Task: estimate the r²SCAN result for an O atom (bonded to 1 In, 1 Ga and 2 Zn; 3.96 Å from the defect) at an O vacancy holding one H (charge +1; as H on metal; the missing O was bonded to 2 In, 1 Ga and 1 Zn; nearest metals Ga at 1.8 Å, In at 2.2 Å, In at 2.6 Å, Zn at 3.6 Å and Zn at 3.7 Å) in amorphous InGaZnO4 with a low mass density of 5.53 g cm⁻³ (remark: such values missed their lab check; a learned potential made the glass; includes a lasting rearrangement of the glass).
Answer: quadrupole coupling C_Q of ¹⁷O 3.62 MHz and field-gradient asymmetry η 0.71

Task: estimate the r2SCAN-D4//ωB97X-D3(BJ) result for the gas-phase formation of Al(C2H5)2Cl and SiH2ClCH2CH3 from Al(C2H5)3 and SiH2Cl2 via ligand exchange (remark: not checked against measurements).
Answer: activation enthalpy at 298 K (from separated reactants, singlet path) 37.1 kJ/mol

Q: What does PBEsol ΔSCF on r2SCAN+rVV10 geometries give for a surface N atom (bonded to 5 Ta, and to Al of the adsorbate; 0.5 Å below the adsorbate-free surface's top heavy atom) beside intact adsorbed AlMe3 on distorted, bare (100) slab of cubic TaN (surface coverage 0.65 nm⁻²) (remark: its lab check passed, but had no case like this; the thin slab distorts; the surface is metastable, as it has a lower form; the slab is probably too thin, so it may be 0.4 eV off)?
A: The core-level N 1s binding energy (from the Fermi level, calibrated to one measured line) is 397.94 eV and the core-level N 1s binding-energy shift (relative to the substrate's own line) is -0.69 eV.

Q: What does transition-state theory on r2SCAN+rVV10 give for the reaction [C6H5S]* + MoO2Cl2 → Cl* + [C6H5S]MoO2Cl at a full inhibitor layer of benzenethiol (bound by PhSH + OH* → C6H5S* + H2O; 2.7 per nm²) on non-crystalline Al2O3 with 7.2 surface OH groups per square nanometer (1.11 nm² periodic slab, gas held at 10 Pa) (remark: not checked against measurements; from a constrained structure, not a true saddle; one patch of a glass that a learned potential made; the slab has a lower form; with estimated vibrations)?
A: The log10 of the net rate per site in s⁻¹, ignoring competing reactions (250 °C) is 4.2, the log10 of the net rate per site in s⁻¹, ignoring competing reactions (400 °C) is 4.1 and the log10 of the net rate per site in s⁻¹, ignoring competing reactions (550 °C) is 4.0.

Task: estimate the ωB97M-V/SMD//B3LYP-D4 result for the aqueous cleavage of the Si-H bond of Si(SiH3)3-H (a cluster model of silicon) by HO2⁻ (keeping its O-O bond) (3 extra explicit H2O, [etchant] = 1 M, associative pathway) (remark: this method missed its lab check; the change with temperature is unreliable).
Answer: Gibbs energy barrier at 80 °C (largest rise from the reactants or any minimum reached first) 93.5 kJ/mol and log10 of the Eyring rate per bond in s⁻¹ (80 °C, 1 mol/L of etchant) -1.0

Task: estimate the ωB97M-V/C-PCM//B3LYP-D4 result for the F⁻-assisted reaction Si(OH)3-OSiH3 + H2O (aq, Si-O cleavage, SiO2 cluster model) (3 extra explicit H2O, [etchant] = 1 M, associative pathway) (remark: this method missed its lab check; the change with temperature is unreliable).
Answer: log10 of the Eyring rate per bond in s⁻¹ (80 °C, 1 mol/L of etchant) 1.3

Q: What does transition-state theory on optB88-vdW//r2SCAN+rVV10 give for (cyclopentadienyl)tris(dimethylamido)hafnium adsorbed on a full inhibitor layer of butanoic acid (bound by nPrCOOH + OH* → C4H7O2* + H2O; 3.4 per nm²), less one molecule per cell, on amorphous SiO2 with 4.1 OH per nm² (1.45 nm² cell) (remark: not checked against measurements; one patch of a glass that a learned potential made; the slab has a lower form; with estimated vibrations)?
A: The Arrhenius activation energy of molecular desorption (250 °C) is 1.44 eV, the log10 of the rate constant of molecular desorption in s⁻¹ (150 °C) is 2.0, the log10 of the rate constant of molecular desorption in s⁻¹ (250 °C) is 5.3 and the log10 of the rate constant of molecular desorption in s⁻¹ (350 °C) is 7.5.

Task: estimate the RPBE ΔSCF on r2SCAN+rVV10 geometries result for a Cl atom (in ClF; bonded to F, and to Ru of the surface) of reacted ClF3 (split into ClF2 (on Ru) and F (on Ru)) on H_fcc/Ru(0001) at θ_H = 1 (surface coverage 0.99 nm⁻²) (remark: its lab check passed, but had no case like this; other products may be lower).
Answer: core-level Cl 2p3/2 binding energy (from the Fermi level, calibrated to one measured line) 199.23 eV

Q: What does ωB97M-V//ωB97X-D3(BJ) (ωB97X-V for some structures) give for the gas-phase ligand exchange Ru(Me-amd)2(CO)2 + Al(CH3)3 → Ru(Me-amd)(CH3)(CO)2 + Al(Me-amd)(CH3)2 (Me-amd: N,N'-dimethylacetamidinate) (remark: not checked against measurements)?
A: The reaction enthalpy at 298 K is -62.1 kJ/mol, the Gibbs energy of reaction at 100 °C and 1 bar is -65.6 kJ/mol, the Gibbs energy of reaction at 200 °C and 1 bar is -67.9 kJ/mol, the Gibbs energy of reaction at 300 °C and 1 bar is -70.3 kJ/mol and the Gibbs energy of reaction at 400 °C and 1 bar is -72.9 kJ/mol.

Task: estimate the r²SCAN result for the Sn–S complex (SnSi–SSi) in silicon-I (net magnetization 0 μB (q = +2), 1 μB (q = +1)) (remark: such energies were too low in their lab check).
Answer: vertical emission energy if radiative (electron capture at charge +2) 0.45 eV, vertical photoionization energy (electron release from charge +1) 0.51 eV, vertical emission energy if radiative (hole capture at charge +1) 0.26 eV and vertical photoionization energy (hole release from charge +2) 0.32 eV

Task: estimate the optB88-vdW//rev-vdW-DF2 result for MoOCl2(ad) → MoOCl(ad) + Cl(ad) on β-Mo2N(001) (Mo/N-terminated) (remark: this method puts whole depositions too far uphill).
Answer: reaction energy (each species adsorbed separately) -0.51 eV

Q: What does r2SCAN-D4//ωB97X-D3(BJ) give for gaseous ZnMe2(py) (name: dimethyl(pyridine)zinc) (remark: not checked against measurements)?
A: The vertical ionization energy is 8.09 eV, the adiabatic ionization energy is 7.13 eV, the adiabatic electron affinity is 0.50 eV and the anion vertical detachment energy is 0.76 eV.

Task: estimate the harmonic transition-state theory on r2SCAN+rVV10//rev-vdW-DF2 result for SiF2I* → SiF2* + I* on the Si-terminated CoSi2(111) surface (remark: the same calculation in rev-vdW-DF2 missed its lab check on barriers).
Answer: log10 of the forward rate constant in s⁻¹ (200 °C) 13.0, log10 of the forward rate constant in s⁻¹ (300 °C) 12.9, log10 of the forward rate constant in s⁻¹ (400 °C) 12.9 and log10 of the backward rate constant in s⁻¹ (300 °C, per site at unit coverages) 8.8

Task: estimate the GGA-PBEsol result for rutile-structured TiO2 with Al-for-Ti and Cl-for-O substitutions (1 and 1, respectively, per 16-f.u. supercell) (most stable ordering identified (Cm), optimized at zero stress, undistorted rutile axes labeled so that a ≤ b) (remark: the same calculation in r2SCAN+rVV10 missed its lab check; the rutile cell can't hold a distortion that may lower it; the cell is polar, so this may be a frozen ferroelectric's response; undoped rutile TiO2 comes out much too soft).
Answer: soft-mode frequency along a 68 cm-1, soft-mode frequency along b 68 cm-1, soft-mode frequency along c 44 cm-1, soft-mode share of the ionic permittivity along a 0.29, soft-mode share of the ionic permittivity along b 0.29 and soft-mode share of the ionic permittivity along c 0.69

Task: estimate the r²SCAN result for polar orthorhombic (Pca2_1) ZrO2, La on 6.25% of cation sites, Ti on 3.12% of cation sites, compensating O vacancies on 1.56% of O sites (at zero stress, single quasirandom Zr29La2TiO63 supercell without domain walls, tensor axes: 1 long axis, 3 along P (P = 0 in fluorite)) (remark: not checked against measurements).
Answer: elastic constant C11 273 GPa, elastic constant C22 345 GPa, elastic constant C33 344 GPa, elastic constant C23 110 GPa, elastic constant C13 79 GPa and elastic constant C12 102 GPa

Q: What does HSE give for Re on Mo's site beside O on S's site in free-standing monolayer 2H-MoS2 (remark: depends on the cell's size; such values missed their lab check)?
A: The transition level above valence band (0/-1) is 2.44 eV, the transition level below conduction band (0/-1) is -0.22 eV and the transition level relative to the vacuum level (0/-1) is -3.94 eV.